Computed values

We ran RPBE//r2SCAN+rVV10 on the reaction O-H* + SiMe3(NMe2) → O-SiMe3* + HNMe2 (first ligand exchange) on a-Al2O3 surface, OH coverage 7.2 nm⁻² (cell cross-section 1.11 nm² parallel to the surface) (remark: r2SCAN+rVV10 missed its lab check on barriers; one patch of a glass that a learned potential made; the barrier may be largely the molecule's release from another site; the saddle may be that of another motion) and found that its activation barrier (from the adsorbed state) is 0.30 eV, its transition-state energy (relative to the separated reactants) is 0.78 eV, its reverse barrier (from the adsorbed products) is 1.28 eV and its overall barrier (largest rise from any state to a later one, desorption included) is 0.88 eV.
We ran r2SCAN on r2SCAN+rVV10 geometries on a surface N atom (bonded to 2 Si, and to F of the adsorbate; accepting an H bond from O; 1.4 Å below the adsorbate-free surface's top heavy atom) beside reacted F2 (split into HF (with H from the slab, with no bond to the surface) and F (on N)) on β-Si3N4(0001) with 6.0 OH and 6.0 NH per nm² (coverage 0.67 per nm²) (remark: the surface is metastable, as it has a lower form; other products may be lower; less sure, as electrons probably drifted into a level that the hole pulls down) and found that its Bader charge of N (with the core hole, counting its charge) is -0.94 e.
When perovskite-structured SrTiO3 with 1 vacancy on the Sr sublattice and 1 on the O sublattice per 4 f.u. (lowest-energy config. found, stress = 0, SG P1, pseudocubic a ≤ b ≤ c, single domain, 0 K, const. strain) is calculated with PBEsol (remark: the same calculation in r2SCAN+rVV10 missed its lab check; functionals disagree over twofold along one direction; functionals disagree on whether it's polar; the cell is polar, so this may be a frozen ferroelectric's response; omits the quantum motion that keeps real SrTiO3 non-polar), the mean static permittivity is 36.3, the static permittivity along a is 37.2, the static permittivity along b is 20.5 and the static permittivity along c is 51.1.
When the reaction W((CH3)3CN)2(N(CH3)2)2* + H* → W((CH3)3CN)2(N(CH3)2)* + HN(CH3)2* on W(110) is calculated with harmonic transition-state theory on optB88-vdW//rev-vdW-DF2 (remark: the same calculation in rev-vdW-DF2 missed its lab check on barriers), the log10 of the forward rate constant in s⁻¹ (200 °C, per site at unit coverages) is -1.8, the log10 of the forward rate constant in s⁻¹ (300 °C, per site at unit coverages) is 1.0, the log10 of the forward rate constant in s⁻¹ (400 °C, per site at unit coverages) is 3.0 and the log10 of the backward rate constant in s⁻¹ (300 °C, per site at unit coverages) is -0.8.
When a parallel WSe2 bilayer at 50% of the in-plane displacement from AbA BcB to AbA CaC (under a normal load of 1 GPa, stacking sequence read from the bottom, uppercase = anion) is calculated with LDA (remark: not checked against measurements), the energy (enthalpy) relative to AbA BcB stacking is 26.36 meV per unit cell and the interlayer spacing between the facing atomic planes is 3.094 Å.
When a freestanding anatase-phase (I41/amd) TiO2 nanosheet with (100) faces and 8 cation layers (2×1 supercell, 7 HF adsorbed on each surface per 72 Å² cell) is calculated with PBEsol on r2SCAN+rVV10 geometries (remark: not checked against measurements), the surface energy (mean of both faces, relative to the crystal and free HF at 0 K) is -1.01 J/m² and the energy change from the bare film (per HF taken up, negative if favorable) is -1.094 eV.
We ran rev-vdW-DF2 on dissociation of adsorbed TaHI4 into TaI4* and H* on Al-terminated Al3Ta(110) (remark: this method missed its lab check) and found that its activation barrier from the adsorbed reactant is 0.49 eV.
When the reaction Hf-O + H2 → Hf-H + H-O of one molecule with one Hf-O bond in amorphous HfO2 (at one 1.92 Å bond picked for a low transition state, with the attacked Hf bonded to 7 O, and the leaving O to 2 Hf at an angle of 113° to the bond) is calculated with rev-vdW-DF2 on r2SCAN+rVV10 geometries (remark: not checked against measurements; a learned potential made the glass; the search is unsure in glasses with a metal), the energy of the molecule beside the bond before it reacts (relative to the free gas and the empty glass) is 0.03 eV.